First-principles data

Formula, Case, Functional, Ionisation energy [eV]
indium monotelluride (InTe), two-dimensional (2D) nanosheet, PBEsol, 5.48